According to MACE-MPA-0 (machine-learned potential), Li₅O₉P₂V in I4/mcm has a volume of 10.4 Å3/atom.
At the DFT-LDA level, Sc6NiTe2 in P-62m (-2.4% uniaxial strain along [11-20]) shows a volume of 20.1 Å3/atom.